1. H/Ge(110) at a coverage of one H on every top-layer Ge atom, etch step (*Ge)(*GeH)2Ge(OH) + HF(g) → (*GeH)2GeF(OH) + *GeH (HF breaking the Ge-Ge back bond), 1.36 nm² cell: HSE06-D3(BJ)//r2SCAN+rVV10 (remark: not checked against measurements) pre-reaction adsorption energy (negative = favorable) -0.53 eV, ΔE (separated reactants → product) 0.15 eV
2. amorphous SiO2 with 4.1 F/nm², ligand transfer F* + HCOOH → HCOO* + HF, which hands HCOO to a top Si atom (originally bonded to 3 O and 1 F), 1.45 nm² cell: r2SCAN+rVV10 (remark: not checked against measurements; one patch of a glass that a learned potential made; the surface is metastable, as it has a lower form) pre-reaction adsorption energy, negative for a bound state -0.59 eV, ΔE_r from isolated reactants to desorbed products 0.55 eV, ΔE from separated reactants to adsorbed products, prior to desorption 0.00 eV, desorption energy of the product molecule 0.55 eV
3. (2×1) Si(100) with one hydrogen atom chemisorbed on each atom of the surface dimers, etch step (*Si)2(*SiH)SiI + I2(g) → (*Si)(*SiH)SiI2 + *SiI (I2 breaking the Si-Si back bond), 1.18 nm² cell: rev-vdW-DF2//r2SCAN+rVV10 (remark: not checked against measurements) pre-reaction adsorption energy (negative = favorable) -0.46 eV, ΔE (separated reactants → product) 0.36 eV
4. a-Si3N4 with 4.3 NH2/nm² and 4.3 NH/nm², etch step (*N)Si(OH)3 + H2O(g) → *NH + Si(OH)4(g) (H2O breaking the last Si-N back bond; once the site has reacted with 2 H2O), at the Si that starts bonded to O at 1.62, O at 1.64, O at 1.64 and N at 1.75 Å, whose 1.75 Å bond breaks, 1.16 nm² cell: RPBE//r2SCAN+rVV10 (remark: not checked against measurements; one patch of a glass that a learned potential made; one site of one small amorphous model; the surface is metastable, as it has a lower form) pre-reaction adsorption energy (negative = favorable) -0.21 eV
5. a-HfO2 (6.7 OH/nm²), reaction O-H* + TiCl4 → O-TiCl3* + HCl (first ligand exchange), 1.19 nm² cell: RPBE//r2SCAN+rVV10 (remark: not checked against measurements; one patch of a glass that a learned potential made) adsorption energy prior to reaction (negative values indicate binding) -0.27 eV, ΔE from infinitely separated reactants to infinitely separated products -0.17 eV, energy of reaction ΔE_r at the most favourable site studied (reactants and products both separated) -0.28 eV
6. 4H-SiC(0001) with 1 ML H (one per top Si), reaction Si-H* + ZnEt2 → Si-ZnEt* + C2H6 (ligand exchange on a hydrogen-ended surface), 0.98 nm² cell: HSE06-D3(BJ)//r2SCAN+rVV10 (remark: not checked against measurements; on the hexagonally stacked one of this polytype's two terraces) adsorption energy prior to reaction (negative values indicate binding) -0.55 eV, ΔE from infinitely separated reactants to infinitely separated products -1.01 eV, reaction energy ΔE_r before product desorption, referenced to the separated reactants -1.26 eV, desorption energy of the gaseous byproduct 0.25 eV
7. bare α-Al2O3(0001), ligand transfer O* + BF3 → O-BF2* + F*, which hands F to a top Al atom (originally bonded to 3 O), 1.37 nm² cell: HSE06-D3(BJ)//r2SCAN+rVV10 (remark: not checked against measurements) pre-reaction adsorption energy, negative for a bound state -1.63 eV
8. fluorinated anatase TiO2(001) slab, terminal F density 4.7 nm⁻², etch step *TiF + HCl(g) → *TiF-Cl + H (on 1 O) (HCl splitting its H-Cl bond), 1.28 nm² cell: ωB97M-V//r2SCAN+rVV10 (remark: not checked against measurements) pre-reaction adsorption energy, negative for a bound state -0.36 eV, ΔE_rxn (separated reactants → product) -0.73 eV
9. uncovered GaN (10-10) crystal face, etch step NF3(g) → 3 F (each on 1 Ga) + N (on 1 N), which frees N2, with the surface's Ga-N formed, and Ga-N and Ga-N parted (NF3 breaking its N-F bond), 0.99 nm² cell: r2SCAN+rVV10 (remark: not checked against measurements) pre-reaction adsorption energy (negative = favorable) -0.42 eV, ΔE (separated reactants → product) -8.16 eV
10. a-InGaZnO4 with 6.9 OH/nm², reaction O-HfCl3* + H2O → O-HfCl2(OH)* + HCl (co-reactant's ligand exchange; following O-H* + HfCl4 → O-HfCl3* + HCl; the grafted Hf is bonded to one O and one OH of the surface), 1.16 nm² cell: rev-vdW-DF2//r2SCAN+rVV10 (remark: not checked against measurements; one patch of a glass that a learned potential made; other bonds change too; the reference surface relaxed to a lower form) adsorption energy prior to reaction, negative for binding -1.10 eV, reaction energy after desorption of the gaseous product, relative to the separated reactants 0.31 eV, energy of the adsorbed products relative to the separated reactants, before desorption -0.27 eV, desorption energy E_des (gaseous product) 0.58 eV
11. Si0.5Ge0.5(100), with OH on each dimer's Si and H on its Ge, on alternate sides of the row, etch step (*Ge)2(*GeH)Si(OH) + HCl(g) → (*Ge)(*GeH)SiCl(OH) + *GeH (HCl breaking the Si-Ge back bond), at the Si that starts bonded to O at 1.66, Ge at 2.38, Ge at 2.39 and Ge at 2.46 Å, whose 2.39 Å bond breaks, 1.22 nm² cell: rev-vdW-DF2//r2SCAN+rVV10 (remark: not checked against measurements; one random arrangement of the alloy) pre-reaction adsorption energy (negative = favorable) -0.49 eV, ΔE (separated reactants → product) -0.43 eV
12. fluorinated (010)-oriented beta-phase Ga2O3, fluorine areal density 11.6×10¹⁴ cm⁻², ligand transfer F* + Si(CH3)3(NMe2) → NMe2* + SiF(CH3)3, which hands NMe2 to a top Ga atom (originally bonded to 3 F and 2 O), 1.37 nm² cell: rev-vdW-DF2//r2SCAN+rVV10 (remark: not checked against measurements; the surface is metastable, as it has a lower form) pre-reaction adsorption energy, negative for a bound state -1.55 eV, ΔE_r from isolated reactants to desorbed products -1.56 eV, ΔE from separated reactants to adsorbed products, prior to desorption -0.95 eV
13. amorphous HfF4 model, ligand transfer F* + Si(CH3)3(NMe2) → NMe2* + SiF(CH3)3, which hands NMe2 to a top Hf atom (originally bonded to 6 F), 1.39 nm² cell: RPBE//r2SCAN+rVV10 (remark: not checked against measurements; one site of one small amorphous model) pre-reaction adsorption energy, negative for a bound state -0.01 eV, ΔE_r from isolated reactants to desorbed products 0.04 eV, ΔE from separated reactants to adsorbed products, prior to desorption 0.53 eV, desorption energy of the product molecule -0.49 eV
14. adsorbate-free GaAs(001)-β2(2×4), reaction AsH2C(CH3)3(g) → AsHC(CH3)3* + H* (dissociative adsorption) at the two atoms of one dimer (bare As and bare As), the dimer is a top one, 2.55 nm² cell: rev-vdW-DF2//r2SCAN+rVV10 (remark: not checked against measurements; the adsorbed state is at another site) adsorption energy prior to reaction, negative for binding -0.93 eV
15. bare cubic zinc-blende ZnS(110), etch step CHF3(g) → CHF2 (on 1 S) + F (on 1 Zn) (CHF3 breaking its C-F bond), 1.22 nm² cell: rev-vdW-DF2//r2SCAN+rVV10 (remark: not checked against measurements) pre-reaction adsorption energy, negative for a bound state -0.24 eV, ΔE_rxn (separated reactants → product) 0.34 eV
16. rutile SnO2(110), hydroxylated with 4.7 terminal OH/nm² and 4.7 bridging OH/nm², reaction O-H* + Sn(tBu)(NMe2)3 → O-Sn(tBu)(NMe2)2* + HNMe2 (first ligand exchange), 1.29 nm² cell: rev-vdW-DF2//r2SCAN+rVV10 (remark: not checked against measurements; sensitive to the slab's thickness) adsorption energy prior to reaction, negative for binding -0.97 eV, reaction energy after desorption of the gaseous product, relative to the separated reactants -0.78 eV, energy of reaction from isolated reactants to isolated products, at the best site identified -1.12 eV, energy of the adsorbed products relative to the separated reactants, before desorption -1.54 eV, desorption energy E_des (gaseous product) 0.76 eV
17. hydroxylated (0001) surface of hexagonal La2O3 with 10.0 OH groups per nm², reaction OH* + N2H4 → NHNH2* + H2O (surface group's replacement), 1.20 nm² cell: rev-vdW-DF2//r2SCAN+rVV10 (remark: not checked against measurements) adsorption energy prior to reaction, negative for binding -0.75 eV, reaction energy after desorption of the gaseous product, relative to the separated reactants 0.76 eV, energy of reaction from isolated reactants to isolated products, at the best site identified 0.58 eV, energy of the adsorbed products relative to the separated reactants, before desorption 0.25 eV, desorption energy E_des (gaseous product) 0.51 eV
18. hydroxylated ZrO2 (monoclinic) (001), 7.5 bridging OH/nm^2, reaction O-H* + Ta(NtBu)(NEt2)3 → O-Ta(NtBu)(NEt2)2* + HNEt2 (first ligand exchange), 1.07 nm² cell: rev-vdW-DF2//r2SCAN+rVV10 (remark: not checked against measurements) adsorption energy prior to reaction, negative for binding -1.38 eV, reaction energy after desorption of the gaseous product, relative to the separated reactants -0.84 eV, energy of reaction from isolated reactants to isolated products, at the best site identified -2.10 eV, energy of the adsorbed products relative to the separated reactants, before desorption -1.52 eV, desorption energy E_des (gaseous product) 0.68 eV